Relaxed structures from a DFT study of interstitial Pt in InAlP2 (P-4m2)

They can include metastable forms and reference structures, such as a clean host or a free molecule. Learned potentials proposed many of the starting structures, and made any amorphous part.

A periodic cell (Al12In12P24Pt, charge +4), relaxed in r2SCAN:
49
Lattice="-4.0164 -8.0328 -5.6938 4.0164 -8.0328 5.6938 -8.0328 4.0164 5.6938" pbc="T T T"
P -3.848 -6.164 -4.049
Al -5.985 -6.109 -2.836
Al -1.949 -10.272 -2.617
Al -1.937 -5.819 -2.633
P -1.995 -8.066 -1.558
P -5.842 -4.029 -1.65
P -6.073 -8.017 -1.477
P -1.965 -12.229 -1.404
P -1.952 -3.863 -1.424
In -7.841 -4.026 -0.228
In -4.082 -8.027 0.019
In -3.976 -3.985 0.081
P -3.98 -10.062 1.539
P 0.037 -10.071 1.514
P -4.023 -6.022 1.542
P -0.017 -6.005 1.551
P -8.138 -5.933 1.584
Pt -10.052 -4.022 1.624
P -8.121 -2.094 1.572
P -4.008 -1.978 1.581
P 0.152 -1.891 1.685
Al -6.004 -9.97 2.797
Al -1.965 -10.021 2.802
Al -6.019 -5.968 2.837
Al -2.03 -6.027 2.854
Al -6.015 -2.048 2.855
Al -2.019 -1.943 2.905
P -5.978 -12.037 4.115
P -2.012 -8.056 4.131
P 1.886 -8.057 4.087
P -6.03 -8.003 4.086
P -5.966 -4.013 4.135
P -1.953 -4.004 4.1
P -6.048 -0.017 4.112
In -4.042 -8.014 5.63
In -7.918 -8.1 5.718
In -0.063 -8.032 5.729
In -0.024 -4.051 5.727
In -7.895 -4.007 5.693
In -3.946 -4.003 5.666
In -4.102 -0.007 5.697
In -7.938 0.058 5.749
P -3.974 -6.029 7.223
P 0.045 -6.037 7.269
P -4.019 -2.012 7.254
Al -1.971 -6.073 8.523
Al -5.988 -6.022 8.489
Al -6.029 -2.039 8.514
In -4.132 -4.024 11.142

A periodic cell (Al12In12P24Pt, charge +2), relaxed in r2SCAN with forces of up to 0.20 eV/Å left:
49
Lattice="-4.0164 -8.0328 -5.6938 4.0164 -8.0328 5.6938 -8.0328 4.0164 5.6938" pbc="T T T"
Pt -3.413 -8.366 -3.528
Al -6.04 -6.021 -2.764
P -2.008 -12.058 -1.554
P -6.006 -8.047 -1.501
P -2.01 -7.949 -1.512
P -6.007 -4.01 -1.508
P -2.019 -3.957 -1.52
In -3.996 -12.03 0.032
In -8 -8.033 0.044
In -4.012 -4.015 0.044
In -4.008 -8.007 0.075
In -8.007 -3.989 0.054
P 0.004 -5.991 1.548
P -0.272 -2.226 1.547
P -0.002 -10.095 1.552
P -3.959 -10.03 1.555
P -7.91 -6.016 1.558
P -3.965 -6 1.59
P -7.992 -1.968 1.563
P -4.037 -2 1.56
P 0.045 -14.063 1.685
Al -5.964 -10.003 2.806
Al -1.992 -10.054 2.887
Al -9.771 -6.014 2.95
Al -5.945 -6.008 2.879
Al -1.984 -6.02 2.881
Al -6.008 -1.987 2.866
Al -9.934 -1.891 2.871
Al -2.154 -2.053 2.974
P -5.894 -12.011 4.066
P -5.954 -8.032 4.138
P -1.959 -8.033 4.144
P 1.935 -8.008 4.074
P -5.941 0.029 4.127
P -2.007 -4.055 4.219
P -5.99 -3.995 4.152
In -7.972 -0.089 5.549
In -7.973 -8.039 5.615
In -3.954 -8.01 5.698
In 0.009 -8.019 5.735
In -4.008 -4.015 5.749
In -7.916 -4.022 5.752
P -3.989 -6.024 7.269
P 0.053 -6.011 7.253
P -3.99 -1.996 7.271
Al -6 -6.027 8.514
Al -1.963 -6.011 8.515
Al -6.016 -1.978 8.494
In -3.986 -3.819 11.022

A periodic cell (Al12In12P24Pt, charge +2, atomic moments summing to 1.2 μB), relaxed in r2SCAN with forces of up to 0.13 eV/Å left:
49
Lattice="-4.0164 -8.0328 -5.6938 4.0164 -8.0328 5.6938 -8.0328 4.0164 5.6938" pbc="T T T"
Pt -3.333 -8.034 -3.389
Al -6.086 -6.001 -2.77
P -2.016 -12.063 -1.54
P -5.995 -8.034 -1.517
P -6.019 -4.001 -1.507
P -2.021 -3.998 -1.537
P -1.975 -8.018 -1.436
In -4.01 -12.04 0.03
In -7.997 -8.045 0.026
In -8.021 -4.003 0.046
In -4.018 -4.016 0.034
In -4.018 -8.02 0.098
P -7.961 -1.977 1.548
P -0.064 -13.968 1.606
P -0.007 -10.082 1.561
P -3.988 -10.049 1.57
P -7.955 -6.03 1.553
P -3.982 -5.997 1.587
P 0.004 -5.979 1.558
P -0.058 -2.104 1.604
P -3.992 -2.006 1.561
Al -5.995 -10.031 2.826
Al -2.008 -10.049 2.88
Al -9.883 -6.072 2.866
Al -5.973 -6.02 2.864
Al -1.994 -6.013 2.876
Al -5.976 -1.998 2.859
Al -2.055 -2.031 2.922
Al -9.887 -1.949 2.864
P -5.929 -12.046 4.085
P -5.958 -8.039 4.127
P -1.968 -8.029 4.134
P 1.939 -8.036 4.084
P -5.982 -4.01 4.139
P -5.953 0.015 4.121
P -1.997 -4.031 4.186
In -7.973 -7.981 5.594
In -7.971 -0.05 5.585
In -3.961 -8.012 5.688
In -0.001 -8.037 5.724
In -3.992 -4.017 5.727
In -7.868 -4.015 5.779
P 0.02 -6.026 7.237
P -4.003 -6.026 7.254
P -3.998 -2.007 7.264
Al -6.013 -6.048 8.506
Al -1.98 -6.027 8.508
Al -6.008 -1.987 8.51
In -4.005 -4.035 11.092

A periodic cell (Al12In12P24Pt), relaxed in r2SCAN with forces of up to 0.16 eV/Å left:
49
Lattice="-4.0164 -8.0328 -5.6938 4.0164 -8.0328 5.6938 -8.0328 4.0164 5.6938" pbc="T T T"
Al -6.054 -6.076 -2.857
Al -2.001 -6.014 -2.79
P -2.024 -12.019 -1.571
P -6.015 -8.061 -1.552
P -5.968 -4.032 -1.605
P -1.986 -3.992 -1.555
P -2.003 -8.025 -1.531
In -4.016 -12.05 0.004
In -0.022 -12.022 -0.017
In -4.008 -8.038 0.008
In -7.873 -4.126 -0.013
In -3.984 -4.018 -0.012
In -0.149 -0.105 -0.022
P -0.009 -10.028 1.547
P -4.008 -6.019 1.541
P -0.007 -6.026 1.546
P -3.991 -2.015 1.542
P -0.051 -14.007 1.568
P -4.028 -10.042 1.553
P -8.007 -6.062 1.57
P -7.961 -1.965 1.594
P -0.006 -2.046 1.558
Al -2.018 -10.034 2.83
Al 1.995 -10.036 2.83
Al -10.037 -5.984 2.831
Al -6 -6.029 2.848
Al -2.009 -6.029 2.845
Al 1.997 -5.991 2.835
Al -6.032 -10.043 2.853
Al -5.97 -2.045 2.86
Al -2 -2.038 2.854
P -6.033 -12.058 4.097
P -6.022 -8.02 4.135
P -2.027 -8.039 4.129
P 1.939 -8.014 4.101
P -6 -0.024 4.14
P -6.006 -4.033 4.151
P -2.014 -4.033 4.151
In -4.013 -8.015 5.708
In -0.037 -8.033 5.696
In -8.021 -4.015 5.694
In -4.007 -4.022 5.717
In -8.01 -0.021 5.68
In -4 -0.022 5.698
Pt -6.006 -10.688 6.174
P -0.023 -6.031 7.246
P -4.019 -6.014 7.267
P -4.026 -2.008 7.253
Al -2.013 -6.046 8.563

A periodic cell (Al12In12P24Pt, charge -2), relaxed in r2SCAN with forces of up to 0.11 eV/Å left:
49
Lattice="-4.0164 -8.0328 -5.6938 4.0164 -8.0328 5.6938 -8.0328 4.0164 5.6938" pbc="T T T"
Pt -2.74 -8.025 -3.825
Al -6.095 -5.94 -2.797
P -1.996 -12.044 -1.575
P -5.974 -8.036 -1.586
P -1.937 -8.006 -1.452
P -2.063 -4.005 -1.549
P -6.252 -4.004 -1.402
In -3.994 -12.054 -0.005
In -0.005 -12.093 -0.007
In -7.944 -8.029 -0.019
In -3.964 -8.017 0.007
In -4.121 -4.021 -0.03
In -8.501 -4.007 0.325
P -4.005 -10.04 1.535
P 0.023 -5.99 1.525
P -0.056 -2.07 1.544
P -0.125 -13.992 1.601
P -0.051 -10.093 1.56
P -7.841 -6.132 1.597
P -3.956 -6.007 1.565
P -3.999 -2.026 1.56
P -7.881 -1.89 1.618
Al 1.949 -10.078 2.822
Al -6.015 -10.031 2.789
Al -9.887 -6.038 2.815
Al -1.958 -6.005 2.832
Al -9.941 -1.954 2.824
Al -1.997 -2.039 2.823
Al -2.042 -10.112 2.898
Al -5.907 -6.066 2.896
Al -5.938 -1.967 2.9
P -6.032 -12.065 3.932
P 1.88 -8.026 4.041
P -1.996 -8.032 4.103
P -5.989 -8.078 4.175
P -5.986 -4.022 4.158
P -2.002 -4.022 4.165
P -5.981 0.035 4.179
In -8.056 0.022 5.649
In -0.035 -8.059 5.713
In -3.961 -8.039 5.688
In -7.976 -4.037 5.748
In -3.997 -4.026 5.72
P -4.067 -6.039 7.241
P -0.028 -6.044 7.218
P -4.022 -1.998 7.226
Al -2.032 -6.06 8.473
Al -6.035 -1.966 8.504
In -4.089 -4.037 11.083

A periodic cell (Al12In12P24Pt, charge -1, atomic moments summing to 0.4 μB), relaxed in r2SCAN with forces of up to 0.10 eV/Å left:
49
Lattice="-4.0164 -8.0328 -5.6938 4.0164 -8.0328 5.6938 -8.0328 4.0164 5.6938" pbc="T T T"
Pt -2.787 -8.04 -3.745
Al -6.072 -5.972 -2.81
P -5.978 -8.04 -1.584
P -1.998 -12.075 -1.547
P -1.933 -8.011 -1.454
P -2.05 -3.98 -1.528
P -6.194 -4.01 -1.445
In -7.964 -8.036 -0.026
In -3.975 -8.029 0.005
In -4.1 -4.017 -0.016
In -8.335 -4.008 0.219
P -4.014 -10.048 1.537
P 0.015 -5.999 1.523
P -0.029 -2.081 1.543
P -0.075 -13.988 1.593
P -0.038 -10.085 1.559
P -7.914 -6.107 1.585
P -3.974 -6.014 1.552
P -4.005 -2.018 1.553
P -7.952 -1.915 1.602
Al 1.962 -10.066 2.822
Al -6.017 -10.026 2.805
Al -1.973 -6.016 2.828
Al -1.994 -2.033 2.824
Al -2.04 -10.092 2.88
Al -9.925 -6.09 2.86
Al -5.941 -6.046 2.867
Al -5.968 -1.987 2.868
Al -9.97 -1.924 2.871
P -6.035 -12.048 4.016
P -5.999 -8.052 4.15
P -2.006 -8.034 4.109
P 1.882 -8.024 4.051
P -5.985 -4.02 4.142
P -1.996 -4.025 4.146
P -5.987 0.016 4.147
In -8.026 0.005 5.643
In -8.016 -8.058 5.679
In -3.982 -8.025 5.684
In -0.043 -8.046 5.713
In -7.952 -4.038 5.739
In -3.991 -4.021 5.702
In 0.009 -4.027 5.694
P -4.049 -6.027 7.245
P -0.023 -6.035 7.234
P -4.019 -2 7.228
Al -2.023 -6.043 8.501
Al -6.037 -1.976 8.5
In -4.116 -4.026 11.126

A periodic cell (Al12In12P24Pt, charge +1, atomic moments summing to 0.6 μB), relaxed in r2SCAN with forces of up to 0.16 eV/Å left:
49
Lattice="-4.0164 -8.0328 -5.6938 4.0164 -8.0328 5.6938 -8.0328 4.0164 5.6938" pbc="T T T"
Pt -3.405 -8.079 -3.494
Al -6.048 -5.993 -2.777
P -1.999 -12.07 -1.536
P -5.99 -8.033 -1.524
P -1.964 -8.02 -1.464
P -6.032 -3.997 -1.492
P -2.011 -3.992 -1.523
In -3.995 -12.046 0.026
In -7.991 -8.031 0.025
In -4.011 -4.011 0.034
In -3.995 -8.018 0.069
In -8.041 -4 0.063
P 0.004 -10.089 1.547
P 0.011 -5.974 1.548
P -3.975 -10.044 1.561
P -7.964 -6.028 1.57
P -3.978 -6.001 1.584
P -7.983 -1.978 1.574
P -3.99 -2.006 1.574
P 0 -13.902 1.661
P -0.014 -2.206 1.663
Al -5.983 -10.023 2.816
Al -1.99 -10.054 2.875
Al -9.922 -6.065 2.876
Al -5.971 -6.013 2.867
Al -1.98 -6.011 2.871
Al -5.984 -2.005 2.864
Al -2.03 -2.042 2.916
Al -9.952 -1.95 2.869
P -5.933 -12.038 4.072
P -5.955 -8.036 4.127
P -1.964 -8.032 4.137
P 1.933 -8.033 4.064
P -5.954 0.013 4.126
P -5.991 -4.01 4.157
P -1.997 -4.036 4.198
In -7.978 -8.026 5.6
In -7.981 -0.015 5.591
In -3.961 -8.026 5.695
In 0.009 -8.038 5.728
In -4.001 -4.021 5.728
In -7.938 -4.011 5.76
P 0.035 -6.025 7.248
P -3.999 -6.032 7.259
P -3.995 -2.003 7.259
Al -6.017 -6.06 8.508
Al -1.974 -6.031 8.511
Al -6.016 -1.977 8.504
In -4.022 -3.955 11.076

A periodic cell (Al12In12P24Pt, charge +3, atomic moments summing to 0.6 μB), relaxed in r2SCAN:
49
Lattice="-4.0164 -8.0328 -5.6938 4.0164 -8.0328 5.6938 -8.0328 4.0164 5.6938" pbc="T T T"
Pt -3.343 -8.035 -3.378
Al -6.119 -6.007 -2.77
P -2.045 -12.077 -1.547
P -6.019 -8.041 -1.526
P -2.038 -8.035 -1.459
P -6.029 -4.005 -1.524
P -2.049 -3.999 -1.547
In -8.026 -4.007 0.028
In -4.044 -4.026 0.026
In -4.064 -8.029 0.106
P -0.026 -10.091 1.543
P -7.955 -6.035 1.528
P -0.017 -5.966 1.548
P -7.959 -1.978 1.517
P -4.003 -2.015 1.546
P -0.074 -13.986 1.615
P -4.003 -10.063 1.559
P -3.995 -6.002 1.577
P -0.067 -2.092 1.624
Al -6.013 -10.032 2.806
Al -9.886 -6.13 2.803
Al -5.986 -1.998 2.848
Al -9.891 -1.899 2.789
Al -2.027 -10.053 2.867
Al -5.986 -6.024 2.854
Al -2.013 -6.018 2.868
Al -2.087 -2.04 2.928
P -5.924 -12.046 4.065
P -5.966 -8.045 4.11
P -1.973 -8.036 4.116
P 1.924 -8.045 4.08
P -6.004 -4.012 4.12
P -5.965 0.017 4.106
P -2.021 -4.041 4.176
In -7.989 -0.043 5.546
In -7.986 -7.981 5.551
In -3.965 -8.005 5.664
In -0.019 -8.046 5.716
In -7.891 -4.007 5.747
In -4.018 -4.02 5.717
In -0.026 -4.014 5.714
In -4.003 -0.023 5.708
P -4.015 -6.03 7.238
P 0.006 -6.032 7.221
P -4.016 -2.013 7.251
Al -6.022 -6.051 8.48
Al -1.995 -6.031 8.49
Al -6.021 -2 8.49
In -3.998 -4.02 11.044

A periodic cell (Al12In12P24Pt, charge +2), relaxed in r2SCAN:
49
Lattice="-4.0164 -8.0328 -5.6938 4.0164 -8.0328 5.6938 -8.0328 4.0164 5.6938" pbc="T T T"
Al -6.058 -6.21 -2.948
Al -2.038 -6.038 -2.875
Al -2.047 -10.04 -2.824
P -2.057 -3.966 -1.659
P -2.039 -12.043 -1.555
P -6.064 -8.059 -1.494
P -2.043 -8.025 -1.539
P -6.256 -4.33 -1.524
In -4.042 -8.036 0.001
In -8.168 -3.999 0.131
In -0.029 -3.954 0.074
In -3.871 -4.008 0.345
P -0.013 -14.085 1.514
P -4.025 -10.055 1.545
P 0.091 -10.062 1.513
P -4.037 -6.093 1.63
P -8.075 -6.042 1.594
P -0.043 -5.999 1.578
P -8.048 -1.97 1.574
P -0.04 -1.954 1.579
P -4.03 -1.927 1.661
Al -2.021 -9.769 2.724
Al -6.029 -10.032 2.842
Al -6.071 -6.031 2.886
Al -2.022 -5.983 2.905
Al -6.072 -2 2.897
Al -2.009 -1.996 2.91
Pt -0.389 -11.435 3.514
P -6.017 -12.053 4.11
P -6.031 -8.047 4.134
P 2.007 -8.003 4.12
P -2.036 -7.961 4.176
P -6.026 -4.022 4.157
P -2.007 -3.99 4.163
P -6.099 0.012 4.165
In -8.05 -8.066 5.637
In 0 -8.084 5.649
In -4.055 -8.013 5.701
In -4.009 -3.98 5.698
In 0.002 -4.047 5.706
In -8.048 -3.895 5.651
In -4.078 0.006 5.717
P -0.024 -6.081 7.201
P -3.949 -5.997 7.21
P -4.028 -1.994 7.255
Al -1.983 -6.039 8.537
Al -5.904 -5.92 8.492
Al -6.028 -1.98 8.534
In -4.008 -4.024 11.345

A periodic cell (Al12In12P24Pt, charge +2), relaxed in r2SCAN with forces of up to 0.27 eV/Å left:
49
Lattice="-4.0164 -8.0328 -5.6938 4.0164 -8.0328 5.6938 -8.0328 4.0164 5.6938" pbc="T T T"
Pt -3.119 -8.004 -3.141
Al -6.079 -5.999 -2.787
P -2.008 -12.067 -1.516
P -5.993 -8.026 -1.522
P -6.025 -4.003 -1.509
P -2.027 -3.975 -1.516
P -1.99 -8.067 -1.248
In -4.015 -12.036 0.035
In -7.994 -8.04 0.017
In -4.035 -4.001 0.041
In -8.031 -3.993 0.051
In -4.091 -8.026 0.172
P -7.964 -1.955 1.545
P -0.064 -14.028 1.564
P -4.007 -10.07 1.608
P 0.005 -10.077 1.578
P -7.949 -6.03 1.551
P -3.991 -5.976 1.607
P 0.016 -5.941 1.575
P -4.005 -1.991 1.571
P -0.044 -2.005 1.581
Al -9.971 -1.792 2.721
Al -9.942 -6.185 2.752
Al -6.011 -10.033 2.861
Al -2.007 -10.041 2.89
Al -5.983 -6.005 2.887
Al -1.988 -6 2.881
Al -5.987 -1.979 2.869
Al -2.045 -2.012 2.9
P -5.966 -12.037 4.13
P -5.952 -8.028 4.141
P -1.959 -8.016 4.131
P 1.952 -8.026 4.109
P -5.963 0.033 4.135
P -5.971 -3.991 4.152
P -1.983 -4.006 4.172
In -7.968 -7.974 5.595
In -7.984 0.002 5.594
In -3.943 -7.987 5.689
In 0.001 -8.023 5.731
In -3.977 -4 5.723
In -7.85 -3.988 5.791
P -4 -6.006 7.262
P 0.005 -6.013 7.252
P -3.995 -1.996 7.269
Al -6.002 -6.023 8.527
Al -1.99 -6.007 8.53
Al -5.996 -1.992 8.532
In -4.016 -3.986 11.191

A periodic cell (Al12In12P24Pt, charge +2, atomic moments summing to 1.2 μB), relaxed in r2SCAN with forces of up to 0.13 eV/Å left:
49
Lattice="-4.0164 -8.0328 -5.6938 4.0164 -8.0328 5.6938 -8.0328 4.0164 5.6938" pbc="T T T"
Al -6.068 -6.115 -2.907
Al -2.036 -10.046 -2.836
P -2.055 -12.047 -1.569
P -2.058 -8.041 -1.551
P -6.139 -4.102 -1.613
P -1.949 -4.076 -1.581
P -6.071 -8.037 -1.526
In -4.057 -8.056 -0.011
In -8.098 -4.001 0.092
In 0.023 -3.957 0.125
In -4.075 -4.019 0.298
P -0.003 -10.02 1.436
P -0.023 -14.049 1.523
P -4.044 -10.069 1.527
P -4.047 -6.104 1.608
P -8.057 -6.034 1.578
P -0.035 -6.011 1.596
P -8.038 -1.988 1.571
P -4.053 -1.94 1.64
P -0.04 -1.945 1.597
Al -6.03 -10.052 2.845
Al -2.086 -9.904 2.821
Al 2.008 -6.007 2.848
Al -10.066 -2.061 2.805
Al -6.068 -6.044 2.881
Al -2.035 -6.007 2.892
Al -6.067 -1.996 2.908
Al -2.031 -2.003 2.902
Pt -0.03 -11.366 3.393
P -6.004 -12.059 4.131
P -6.022 -8.057 4.133
P -2.045 -8 4.174
P 2.007 -7.983 4.162
P -6.032 -4.029 4.155
P -2.038 -4.012 4.16
P -6.082 0.007 4.186
In -8.055 -8.058 5.604
In -8.066 -3.859 5.62
In -8.011 -12.039 5.68
In -0.015 -8.059 5.675
In -4.054 -8.023 5.714
In -0.02 -4.06 5.693
In -4.032 -4.001 5.716
In -4.051 -0.002 5.721
P -0.046 -6.063 7.229
P -4.016 -6.022 7.256
P -4.028 -2.006 7.261
Al -5.981 -5.888 8.533
Al -2.013 -6.043 8.563

A periodic cell (Al12In12P24Pt), relaxed in r2SCAN:
49
Lattice="-4.0164 -8.0328 -5.6938 4.0164 -8.0328 5.6938 -8.0328 4.0164 5.6938" pbc="T T T"
Al -5.997 -6.052 -2.892
Al -2.039 -10.032 -2.81
P -2.008 -12.057 -1.556
P -5.829 -8.034 -1.623
P -6.014 -4.061 -1.583
P -1.968 -4.046 -1.579
P -2.03 -8.032 -1.521
In -3.99 -4.133 -0.069
In -8.032 -4.021 -0.062
In -0.002 -8.063 0
In -3.995 -8.09 0.1
In 0.002 -4.071 0.05
In -8.032 -7.971 0.266
P -4.03 -2.09 1.442
P 0.022 -14.071 1.512
P 0.007 -10.069 1.548
P -8.064 -2.031 1.482
P 0.021 -2.038 1.53
P -4.015 -10.115 1.577
P 0.004 -6.071 1.574
P -4.011 -6.046 1.579
P -8.042 -5.927 1.621
Al -1.995 -10.082 2.842
Al -6.073 -2.073 2.775
Al -1.966 -2.081 2.814
Al -10.034 -2.034 2.825
Al -6.018 -10.078 2.871
Al -2.002 -6.064 2.861
Al 2.001 -6.052 2.88
Al -6.011 -6.032 2.87
Pt -3.991 -0.715 3.536
P -6.197 -0.008 4.022
P -6.031 -12.096 4.116
P -6.024 -8.051 4.119
P -2.022 -8.075 4.119
P 2.023 -8.065 4.135
P -1.987 -4.059 4.127
P -6.049 -4.029 4.128
In -0.002 -8.083 5.646
In -4.022 -3.951 5.634
In -8.02 -8.047 5.676
In -4.021 -8.024 5.68
In 0.005 -4.067 5.688
In -8.021 3.987 5.683
P -0.001 -6.078 7.219
P -4.042 -5.985 7.174
P -4.024 -2.048 7.315
Al -6.006 -6.042 8.52
Al -2.047 -6.034 8.473

A periodic cell (Al12In12P24Pt), relaxed in r2SCAN with forces of up to 0.16 eV/Å left:
49
Lattice="-4.0164 -8.0328 -5.6938 4.0164 -8.0328 5.6938 -8.0328 4.0164 5.6938" pbc="T T T"
Pt -3.361 -8.066 -3.423
Al -6.038 -5.994 -2.83
P -2.004 -12.051 -1.558
P -5.985 -8.036 -1.563
P -2.022 -4.003 -1.553
P -6.061 -4.005 -1.513
P -1.924 -8.006 -1.441
In -3.999 -12.049 0.001
In -7.987 -8.028 -0.004
In -3.979 -8.024 0.034
In -8.079 -4.007 0.042
In -4.022 -4.012 -0.003
P -0.008 -10.084 1.548
P -4.005 -10.049 1.55
P 0.004 -5.997 1.539
P -0.043 -2.182 1.543
P -4.01 -2.011 1.548
P -0.043 -13.922 1.566
P -7.996 -6.034 1.559
P -3.997 -6.002 1.56
P -8.014 -1.984 1.563
Al -6.012 -10.038 2.819
Al -5.993 -6.018 2.841
Al -1.995 -6.014 2.847
Al -6.003 -2.011 2.836
Al -2.006 -2.04 2.846
Al -2.012 -10.057 2.857
Al -9.985 -6.042 2.858
Al -10.01 -1.977 2.858
P -5.998 -12.049 4.082
P -5.982 -8.034 4.113
P -1.997 -8.032 4.124
P 1.929 -8.027 4.06
P -5.993 -4.016 4.138
P -5.968 -0.001 4.108
P -2.002 -4.027 4.163
In -7.999 -8.013 5.608
In -7.995 -0.053 5.583
In -3.992 -8.031 5.689
In -0.008 -8.038 5.702
In -3.998 -4.019 5.705
In -7.924 -4.03 5.763
P -4.021 -6.028 7.249
P 0.007 -6.026 7.232
P -4.014 -2.001 7.242
Al -6.04 -6.051 8.516
Al -1.995 -6.028 8.51
Al -6.031 -1.974 8.509
In -4.074 -4.05 11.168

A periodic cell (Al12In12P24Pt, charge -1, atomic moments summing to 0.4 μB), relaxed in r2SCAN with forces of up to 0.13 eV/Å left:
49
Lattice="-4.0164 -8.0328 -5.6938 4.0164 -8.0328 5.6938 -8.0328 4.0164 5.6938" pbc="T T T"
Al -6.077 -6.143 -2.892
Al -1.995 -10.082 -2.816
P -6.163 -4.104 -1.696
P -1.923 -4.087 -1.659
P -2.027 -12.08 -1.512
P -6.006 -8.063 -1.501
P -1.977 -8.07 -1.543
In -4.069 -3.352 -0.53
In -0.024 -12.094 0.049
In -3.991 -7.94 -0.025
In -8.014 -4.087 0.01
In -3.999 -12.067 0.103
In -0.001 -8.065 0.063
In -0.095 -4.033 0.09
P -4.058 -9.977 1.528
P -8.016 -2.072 1.544
P -0.014 -14.122 1.567
P -0.023 -10.084 1.59
P -8.025 -6.069 1.59
P -0.02 -6.057 1.614
P 0.01 -2.012 1.603
P -4.028 -6.129 1.693
Pt -3.567 -3.872 1.937
P -4.032 -1.608 1.937
Al -2.077 -10.076 2.826
Al -10.023 -2.084 2.814
Al -6.031 -10.06 2.868
Al -6.03 -6.086 2.911
Al -2.03 -6.068 2.903
Al 2.005 -6.047 2.877
Al -1.945 -2.058 2.94
Al -6.092 -2.006 2.964
P -6.011 -12.093 4.135
P -2.047 -8.099 4.138
P 2.046 -8.078 4.121
P -6.058 -8.089 4.207
P -6.039 -4.056 4.198
P -1.982 -4.078 4.229
P -6.106 0.005 4.251
In -0.009 -8.177 5.58
In -4.014 -8.076 5.715
In -4.011 -4.033 5.738
In -4.023 -0.027 5.703
In -8.014 3.976 5.69
P -4.003 -6.059 7.241
P -0.028 -6.131 7.191
P -4.029 -2.019 7.278
Al -6.001 -6.075 8.523
Al -2.003 -6.085 8.551

A periodic cell (Al12In12P24Pt, charge -1, atomic moments summing to 0.5 μB), relaxed in r2SCAN with forces of up to 0.18 eV/Å left:
49
Lattice="-4.0164 -8.0328 -5.6938 4.0164 -8.0328 5.6938 -8.0328 4.0164 5.6938" pbc="T T T"
In -4.012 -8.023 -5.687
Al -6.156 -6.026 -2.785
P -2.02 -8.004 -1.594
P -1.997 -4.038 -1.616
P -2.02 -12.053 -1.546
P -6.048 -8.045 -1.516
P -6.05 -3.992 -1.541
In -3.99 -4.01 -0.056
In -0.007 -12.063 0.006
In -4.019 -12.034 0.029
In -4.006 -8.027 -0.003
In -8.048 -3.982 0.013
In -8.016 -8.035 0.084
P -0.016 -10.033 1.533
P -3.993 -5.993 1.522
P -0.003 -6.025 1.536
P -3.944 -2.016 1.527
P 0.027 -2.018 1.54
P -0.157 -14.058 1.634
P -4.049 -10.024 1.58
P -8.029 -5.98 1.565
P -7.886 -1.989 1.636
Al -10.044 -2.008 2.701
Al -2.021 -10.037 2.828
Al 1.993 -10.046 2.827
Al -2.002 -6.017 2.845
Al 2.002 -6.026 2.845
Al -6.001 -5.92 2.806
Al -1.969 -2.005 2.848
Al -10.032 -6.02 2.856
Al -5.889 -2.013 2.897
Al -6.028 -10.048 2.979
P -6.028 -12.174 4.073
P -2.007 -8.034 4.127
P 2.022 -8.039 4.124
P -6.046 -7.919 4.061
P -5.981 -3.999 4.186
P -2.002 -4.011 4.153
P -5.981 -0.031 4.192
Pt -6.035 -10.046 5.723
In -4.032 -8.061 5.664
In 0.016 -8.04 5.666
In -8.052 -4.012 5.659
In -3.985 -4.027 5.747
In -8.047 -0.007 5.663
P -4.047 -6.075 7.231
P -0.058 -6.048 7.225
P -3.995 -2.023 7.302
Al -2.049 -6.14 8.509

A periodic cell (Al12In12P24Pt, charge -2), relaxed in r2SCAN with forces of up to 0.22 eV/Å left:
49
Lattice="-4.0164 -8.0328 -5.6938 4.0164 -8.0328 5.6938 -8.0328 4.0164 5.6938" pbc="T T T"
Al -2.087 -6.019 -2.887
Al -6.113 -5.97 -2.841
Pt -4.527 -9.157 -2.659
P -2.15 -4.031 -1.656
P -6.149 -3.984 -1.575
P -1.998 -12.038 -1.543
P -6.098 -7.853 -1.483
P -2.019 -7.949 -1.512
In -4.128 -4.006 -0.054
In -0.003 -12.031 0.011
In -4.088 -7.951 0.023
In 0.007 -7.994 0.018
In -8.116 -4.054 0.037
In -0.658 -3.956 0.414
P 0.65 -1.937 1.195
P -0.083 -14.032 1.534
P -4.028 -9.996 1.515
P -0.049 -10.016 1.545
P -4.226 -2.034 1.533
P 0.041 -6.077 1.633
P -7.912 -6.043 1.6
P -3.946 -5.963 1.574
P -8.105 -2.024 1.567
Al -2.111 -2.719 2.365
Al -6.004 -10.001 2.82
Al -2.056 -10.035 2.848
Al -5.932 -6.004 2.847
Al 1.95 -10.045 2.851
Al -1.972 -6.082 2.892
Al -9.92 -5.964 2.914
Al 2.036 -6.034 2.887
Al -6.129 -1.923 2.915
P -6.016 -12.007 4.053
P -6.04 -3.991 4.146
P -2.039 -8.079 4.168
P 1.968 -8.051 4.174
P -6.019 -8.01 4.15
P -2.094 -4.169 4.234
P -6.278 0.003 4.268
In -8.009 -11.963 5.619
In -4.035 -8.047 5.731
In -0.037 -8.04 5.744
In -0.036 -3.976 5.66
In -4.16 0.014 5.662
In -4.079 -4.023 5.755
P -0.078 -5.996 7.236
P -4.064 -6.039 7.291
P -4.016 -1.981 7.259
Al -2.056 -6.091 8.603
